{"compound": "BaYFeO4", "space_group": "#62", "method": "HSE06 hybrid DFT", "calculated band-gap energy [eV]": 3.6}